Calculated properties

Within DFT-PBE, CsO in Immm (fixed RbO cell) is found to have a mean NN distance of 2.191 Å and an average distance from the Cs site to its 6 nearest neighbors of 2.892 Å.
LiAgGa2 in Fm-3m (fixed LiPdGa2 cell) was studied in DFT-PBEsol, where its mean NN distance equals 2.635 Å and its average distance from the Ag site to its 8 nearest neighbors equals 2.635 Å.
Within DFT-PBEsol, a 2D slab of HfSeTe is found to have a mean NN distance of 2.719 Å, a vertical distance between the top and bottom atoms of 3.340 Å, an a-axis lattice constant of 3.792 Å and an average distance from the Hf site to its 6 nearest neighbors of 2.758 Å.
Within DFT-PBEsol, CdNi3O4 in C2/m ([100], [001] shear strain component = +0.75%) is found to have a mean NN distance of 2.080 Å, a shortest center-to-vertex distance in the Ni coordination polyhedron of 2.016 Å and a largest Ni–ligand distance in the first coordination shell of 2.160 Å.
Within DFT (LDA), a 2D slab of VSe2 is found to have a mean NN distance of 2.436 Å, a vertical distance between the top and bottom atoms of 3.145 Å, an a-axis lattice constant of 3.223 Å and an average distance from the Se site to its 3 nearest neighbors of 2.436 Å.
AlIn5P6 in Cm (fixed AlGa5P6 cell) was studied in DFT-PBE, where its mean NN distance equals 2.338 Å and its average distance from the In site to its 4 nearest neighbors equals 2.414 Å.
Within DFT-PBEsol, ScGaN2 in R-3m (on the lattice of ScAlN2) is found to have a mean NN distance of 2.122 Å and an average distance from the Ga site to its 6 nearest neighbors of 2.107 Å.
CaMgB8 in Pmn2_1 (-1.5% biaxial strain in (001), no Poisson relaxation) was studied in DFT-PBE, where its mean NN distance equals 1.857 Å, its shortest center-to-vertex distance in the B coordination polyhedron equals 1.663 Å and its largest B–ligand distance in the first coordination shell equals 1.863 Å.